h-BN in P63/mmc, N on B's site, at the measured lattice, charge -1, spin 1/2, about Cs symmetry, nucleus: B with 3 N at 1.43 to 1.44 Å, 2.43 Å from the atom with the most spin, mean of 2 alike / hybrid DFT (HSE06) (remark: a lower, rearranged state exists; in a test radical the isotropic part was over 25% off the all-electron value) / smallest-magnitude ¹¹B A-tensor principal component: 12.8 MHz / intermediate-magnitude principal value of the ¹¹B hyperfine tensor: 13.8 MHz / largest-magnitude principal value of the ¹¹B hyperfine tensor: 19.5 MHz / core-polarization contribution to the ¹¹B isotropic hyperfine coupling constant: -1.07 MHz